glassy InGaZnO4, Zn atom (neighbours O at 1.92, 1.98, 1.99 and 2.03 Å; H at 1.71 Å; nearest metal Zn at 2.92 Å; 1.71 Å from the defect) at interstitial H (charge 0; as H on metal; nearest metals Zn at 1.7 Å, In at 2.2 Å, Ga at 2.7 Å, Ga at 3.1 Å and Ga at 3.2 Å) by HSE06 on r²SCAN geometries (remark: a learned potential made the glass; the structure isn't a minimum in HSE06; the isotropic part lacks core polarization; this form is never the stable one in HSE06) -> Fermi contact term a_iso for ⁶⁷Zn -70.6 MHz, principal value of A(⁶⁷Zn) with the smallest magnitude -47.1 MHz, ⁶⁷Zn hyperfine coupling Ayy (intermediate-magnitude principal value) -76.7 MHz, ⁶⁷Zn hyperfine tensor eigenvalue of greatest magnitude -88.1 MHz
amorphous Ga-Zn mixed oxide with a molar Ga-to-Zn ratio of 1:5, Zn atom (neighbours O at 1.99, 2.01, 2.02 and 2.02 Å; H at 1.83 Å; nearest metal Ga at 2.94 Å; 1.83 Å from the defect) at interstitial H (charge 0; as H on metal; nearest metals Zn at 1.7 Å, Zn at 1.8 Å, Zn at 3.0 Å, Zn at 3.1 Å and Zn at 3.3 Å) by LAK on r²SCAN geometries (remark: a learned potential made the glass; the isotropic part lacks core polarization; this form is never the stable one in HSE06) -> Fermi contact term a_iso for ⁶⁷Zn -36.7 MHz, principal value of A(⁶⁷Zn) with the smallest magnitude -24.9 MHz, ⁶⁷Zn hyperfine coupling Ayy (intermediate-magnitude principal value) -35.2 MHz, ⁶⁷Zn hyperfine tensor eigenvalue of greatest magnitude -50.0 MHz